{"formula": "clean Ru(0001) vs. SiOCH modelled as methylated a-SiO2 with 2.8 Si-CH3/nm² and 1.4 OH/nm²", "case": "initial uptake of bis(ethylcyclopentadienyl)ruthenium after the inhibitor hexafluoroacetylacetone (enol) (100 Pa; a layer with a one-molecule gap in each cell wherever it stays), at 10 Pa precursor", "xc": "transition-state theory on optB88-vdW//r2SCAN+rVV10 (no better than guessing on published processes)", "remark": "r2SCAN+rVV10 missed its lab check on sticking probabilities; first steps on ideal surfaces, not a film's selectivity; one patch of a glass that a learned potential made; the limits are for a further step that takes 1 s or no time; the slab may have a lower form; this approach missed its lab check on selectivity; uptake on Ru(0001) may be too high; uptake on SiOCH may be too high", "lower limit of the common logarithm of the Ru(0001)-to-SiOCH uptake-rate ratio at 150 °C": 14.4, "upper bound of log_10(r_Ru(0001)/r_SiOCH), r = uptake rate, at 150 °C": 18.1}